crystal	case	theory	remark	atoms-in-molecules (AIM) charge on the Se undergoing attack [e]	Bader effective charge of the departing Se atom [e]	Bader charge q of the F from the incoming molecule [e]	net Bader charge on the transferring H [e]
GeSe2 with an amorphous structure	reaction Se-Se + HF → Se-F + H-Se of one molecule with one Se-Se bond, at one 2.31 Å bond picked as typical, with the attacked Se bonded to 1 Se and 1 Ge, and the leaving Se to 1 Se and 1 Ge at an angle of 100° to the bond, with the molecule beside it, before it reacts	r²SCAN+rVV10	a learned potential made the glass	-0.17	-0.20	-0.79	0.72